Crystal & Case & Functional & Remark & Result \\
\hline
the fcc Ir(111) / D023 Al3Zr(114) junction & listed from the bottom up, matched at 28:3 surface cells, strained by up to 1.4%, each crystal's close-packed rows turned from the last one's by 13° & DFT-r2SCAN & an idealized interface & Ir–Al₃Zr interlayer spacing (Ir bottom, Al₃Zr top) 2.21 Å; closest Ir–Al contact across the lower Ir/upper Al₃Zr interface 2.41 Å; closest Ir–Zr contact across the lower Ir/upper Al₃Zr interface 2.57 Å \\
C40 VSi2(0001) / 7 atomic planes of N-terminated rock-salt TiN(111) / C40 VSi2(0001) junction & bottom/middle/top, surface cell ratio 3:7:3, ε_max = 0.6%, in-plane rotation of close-packed rows between adjacent crystals 18° (lower interface), 18° (upper interface) & DFT-r2SCAN & an idealized interface; a lower structure may exist & interlayer distance between the lower VSi₂ and TiN 1.10 Å; minimum Si-N distance at the interface between the lower VSi₂ and the TiN 1.75 Å; minimum Si-Ti distance at the interface between the lower VSi₂ and the TiN 2.82 Å; minimum V-N distance at the interface between the lower VSi₂ and the TiN 2.04 Å; minimum V-Ti distance at the interface between the lower VSi₂ and the TiN 2.80 Å \\